First-principles data

Formula  Space group  System  Method  Remark  Calculated energy band gap [eV]  experiment
WNb3C3  R3m  -  optB86b-vdW  -  0.00  -
C4SiGe5  Cm  -  DFT-r2SCAN  -  0.00  -
Lu2PdAg  P4/mmm  uniaxial strain ε = +1.5% along [110]  DFT (LDA)  -  0.00  -
SnGeSi  Cm  -  TM  doubtful: the gap is so narrow that the bands may be crossed or inverted  0.10  -
SrBi2O6  P-31m  +3% biaxial strain in the (10-10) plane  DFT (LDA)  -  1.31  unstrained SrBi2O6 (P-31m): optical gap = 2.0 eV (diffuse reflectance)
GaAl4As4Sb  Imm2  -  DFT-PBEsol  -  1.04  -
Sc3Co2Sn  P4/mmm  -  DFT-PBEsol  -  0.00  -
La2YInN  P4/mmm  -  HSEsol  -  0.00  -
GaAsS4  I-4  -  optB88-vdW  -  1.77  -
Li2SrPbBi2  P-3m1  -  DFT-PBEsol  -  0.00  -
NaAg3ZrSe4  P-43m  -  mBJ  -  2.39  -
MgZnSSe  P-4m2  +2% biaxial strain in the (001) plane  r²SCAN0  -  4.14  -
MgGaTlSe2Te2  C2  -  DFT-HSE06  -  1.16  -
Rh5Zn  P4/mmm  +0.8% biaxial strain parallel to (001)  DFT-HSE06  -  0.00  -
stannite Cu2HgGeS4  -  +3.38% shear deformation between [001] and [110]  r²SCAN+SOC  -  0.28  unstrained Cu2HgGeS4 (high-temperature orthorhombic, Pmn21): band gap = 1.6 eV
NbPtGa  F-43m  -  TASK  -  0.82  -
cubic Cs2AgBiCl6  -  -2.4% biaxial strain parallel to (001)  mBEEF  -  2.14  unstrained Cs2AgBiCl6 (elpasolite (double perovskite), Fm-3m): band gap = 2.77 eV (powder, indirect)
La3MgN  P4/mmm  at the lattice parameters of La3ZnN  DFT-HSE06  -  0.00  -
Al4P3As  I-42m  +2.4% uniaxial strain along [001]  SCAN  -  1.64  -
Zr4Si4SeS3  I4mm  -  DFT (LDA)  -  0.00  -
cubic Cu3N  -  -  DFT-HSE06  -  0.97  band gap = 1.75 eV
Ti3SnO8  P-43m  -  PBEsol+DMFT  -  3.56  -
RbNaLi2Se2  P4mm  -  DFT-r2SCAN  -  2.53  -
Mg2ZnO3  I4/mmm  at 16 GPa  WC  -  2.83  -